Calculations on Ru on Sc's site in ScAl7N8 (Cm) (an ordered alloy) with DD-RSH-CAM yield a r_min(Ru–N), charge state q = +3 of 1.84 angstrom, a Ru off-site displacement, q = +3 of 0.01 angstrom, a r_min(Ru–N), charge state q = +2 of 1.86 angstrom, a Ru off-site displacement, q = +2 of 0.06 angstrom, a r_min(Ru–N), charge state q = +1 of 1.92 angstrom and a Ru off-site displacement, q = +1 of 0.06 angstrom. Calculations on a Zn atom (bonded to 4 O; 3.40 Å from the defect) at an O vacancy holding one H (charge -1; as H on metal; the missing O was bonded to 2 In, 1 Ga and 1 Zn; nearest metals In at 2.1 Å, Ga at 2.1 Å, Zn at 2.2 Å, In at 2.3 Å and Zn at 3.3 Å) in non-crystalline InGaZnO4 with LAK on r2SCAN geometries (remark: such values missed their lab check; a learned potential made the glass; it may ionize in a larger cell; metals trap two of the electrons, and in HSE06 such forms are almost never as stable as charge +1) yield a zinc-67 quadrupolar coupling C_Q of -17.8 MHz. Calculations on an O atom (bonded to 4 Zn; 2.78 Å from the defect) at an O vacancy holding one H (charge -1; as H on metal; the missing O was bonded to 4 Zn; nearest metals Zn at 1.4 Å, Zn at 1.6 Å, Zn at 1.8 Å, Zn at 2.2 Å and Zn at 3.6 Å) in amorphous gallium-zinc oxide (1:5 Ga:Zn) with r2SCAN (remark: not checked against measurements; a learned potential made the glass; metals trap two of the electrons, and in HSE06 such forms are almost never as stable as charge +1; without the cell's charged background, about 0.2 eV higher per unit of positive charge; with the core hole its sign may differ) yield an initial-state oxygen 1s core-electron binding energy minus its mean value in the film without defects of -0.08 eV and an O 1s binding energy shift in the initial-state approximation, relative to the same atom without the defect of -0.05 eV. Calculations on the saddle point for the gas-phase ZrCl4 + N2H4 → Zr(NH2NH)Cl3 + HCl protonolysis reaction (singlet path) with ωB97X-D3(BJ) yield an absolute frequency of the imaginary mode of 157 cm-1 and a Hirshfeld group charge Q of the atoms originating from the first reactant of -0.14 e. With harmonic transition-state theory on r2SCAN+rVV10//rev-vdW-DF2, we obtain for the dissociation of adsorbed N2 into 2 N adatoms on Mo(110) with NH preadsorbed at 12.5 nm⁻² (1.12 nm² cell) (remark: the same calculation in rev-vdW-DF2 missed its lab check on clean surfaces' barriers; the layer rearranges into a higher form than its reference, and a lower one may exist) a base-10 logarithm of the forward reaction rate constant in s⁻¹ at 200 °C of 1.0, a base-10 logarithm of the forward reaction rate constant in s⁻¹ at 300 °C of 2.9, a base-10 logarithm of the forward reaction rate constant in s⁻¹ at 400 °C of 4.3, a log10 of the reverse rate constant in s⁻¹ at 300 °C, per site at unit coverages of -13.4 and a log10 of the reactive sticking probability at 300 °C, assuming no blocking by the layer of -7.6. Calculations on CsCl-type IrAl(110) with one H adatom per surface cell (101 Å² surface cell) with r2SCAN yield an average interfacial Ir-H bond length (added atoms to substrate) of 1.61 angstrom. With scalar-relativistic CCSD(T), we obtain for an isolated system of one neutral calcium atom and one neutral chromium atom (lowest electronic state found, spin-unrestricted) (remark: unlike r2SCAN's) a difference between the numbers of majority- and minority-spin electrons at 2 Å of 6. Calculations on Ga on In's site at the coherent twin boundary on (111) in InP (F-43m) (a rotation twin, charge 0) with r2SCAN (VASP) yield a V_rel (far from the fault) of -13.4 Å3. With one-shot HSE06 on r2SCAN+rVV10 orbitals and geometries, we obtain for an unsupported 8-cation-layer HfO2 (001) slab cleaved from the tetragonal P42/nmc phase (indexed on a 3.6 × 3.6 × 5.2 Å cell, with 2 H2O taken up on each face per 25 Å² cell) (remark: this method missed its lab check; it may have no barrier to the lower form; sensitive to the arrangement of H; only metastable; the k-mesh can miss a band edge) an IP (bulk VBM, average of both sides) of 7.47 eV. With HSE06-D3(BJ)//r2SCAN+rVV10, we obtain for the reaction O-[C3H9Si]* + HfCl4 → O-HfCl3* + [C3H9Si]Cl at a full inhibitor layer of (dimethylamino)trimethylsilane (bound by SiMe3(NMe2) + H* → SiC3H9* + C2H7N; 2.5 per nm²) on amorphous Si2N2O substrate exposing 1.7 NH2, 3.4 OH and 3.4 NH sites per square nanometer (1.18 nm² cell) (remark: not checked against measurements; its edge-sharing tetrahedra may be unusually reactive; one patch of a glass that a learned potential made; the slab has a lower form) an apparent barrier (transition state vs. separated reactants) of 1.27 eV, a transition-state energy relative to the adsorbed state of 1.95 eV, a reaction energy before product desorption, relative to the separated reactants of 0.08 eV and a ΔE, separated reactants → separated products of 0.70 eV. Calculations on an In atom (bonded to 5 O; 3.35 Å from the defect) at an O vacancy (charge 0; the missing O was bonded to 3 In; nearest metals In at 1.7 Å, In at 2.1 Å, In at 2.3 Å, In at 3.3 Å and In at 4.0 Å) in non-crystalline In2O3 with LAK on r2SCAN geometries (remark: such values missed their lab check, which had only other elements; a learned potential made the glass; the structure isn't a minimum in HSE06; it may ionize in a larger cell) yield a C_Q (e²qQ/h) of ¹¹⁵In of 188 MHz. With optB88-vdW//r2SCAN+rVV10, we obtain for the reaction O-[C5H13O2Si]* + MoCl5 → O-MoCl4* + [C5H13O2Si]Cl* at a full inhibitor layer of trimethoxy(propyl)silane (bound by Si(nPr)(OMe)3 + H* → SiC5H13O2* + CH4O; 2.0 per nm²), less one molecule per cell, on amorphous TiO2 with 4.1 OH per nm² (1.46 nm² cell) (remark: not checked against measurements; from a constrained structure, not a true saddle; one patch of a glass that a learned potential made; the true top may be higher) an apparent barrier (transition state vs. separated reactants) of -0.22 eV and a transition-state energy relative to the adsorbed state of 1.32 eV. With r2SCAN+rVV10//rev-vdW-DF2, we obtain for SiI2N(C(CH3)(NCH3))(CH3)* → SiIN(C(CH3)(NCH3))(CH3)* + I* on the Ni/Si-terminated NiSi(111) surface (remark: not checked against measurements) a reaction energy at infinite separation of the adsorbed species of -0.50 eV. Calculations on a surface Ru atom (bonded to 6 Al and 4 Ru, and to Ti and I of the adsorbate; 0.2 Å above the adsorbate-free surface's top heavy atom) beside intact adsorbed TiI4 on bare RuAl(110) (coverage 1.00 per nm²) with r2SCAN ΔSCF on r2SCAN+rVV10 geometries (remark: its lab check passed, but had no case like this; partly dissociated, with a bond stretched by over 18%; at best metastable, as a reacted form is lower) yield a Ru 3d5/2 core-level shift with respect to the substrate line of 0.33 eV, an initial-state part of BE(Ru 3d5/2) − BE(substrate Ru 3d5/2) of 0.31 eV and a core-hole screening contribution to the Ru 3d5/2 BE shift relative to the substrate signal of 0.02 eV. Calculations on a Zn atom (bonded to 3 O; 2.52 Å from the defect) at interstitial H (charge -1; as a hydroxyl; nearest metals Zn at 2.4 Å, Zn at 2.5 Å, Ga at 2.8 Å, Ga at 2.9 Å and Zn at 2.9 Å) in non-crystalline In–Ga–Zn oxide with [In]:[Ga]:[Zn] = 1:3:6 with r2SCAN (remark: such values missed their lab check; a learned potential made the glass; it may ionize in a larger cell; metals trap two of the electrons, and in HSE06 such forms are almost never as stable as charge +1) yield a zinc-67 quadrupolar coupling C_Q of -21.0 MHz and a ηQ of 0.31. Calculations on a pair made of a N substitutional on O and a H interstitial defect in monoclinic O2Zr (P21/c, #14) (charge -1, spin 1/2, on the O site with 3 Zr at a mean 2.09 Å, about C1 symmetry, nucleus: N with 1 H at 1.03 Å and 3 Zr at 2.11 to 2.20 Å, part of the defect, 2.17 Å from the atom with the most spin) with HSE06 (remark: this charge is never the stable one) yield a ¹⁴N principal hyperfine coupling constant (smallest in magnitude) of -0.60 MHz, a principal component of A(¹⁴N) with the second-largest magnitude of -0.74 MHz, a principal ¹⁴N hyperfine coupling constant of largest magnitude of -1.00 MHz and a core-polarization contribution to the ¹⁴N isotropic hyperfine coupling constant of 0.32 MHz.